clean W(100), recoil ejection of W from the surface, kick polar angle 25° measured from the outward normal, azimuth drawn at random among open directions, outermost W having 9 W–W bonds to the surface, cell of 0.80 nm² at 0 K / DFT (r2SCAN) / mean W-W bond length between it and the surface before the kick: 2.90 angstrom / pre-kick Bader charge of the kicked W: -0.13 e / mean partial charge from Bader analysis on the tungsten attached to it before momentum transfer: -0.02 e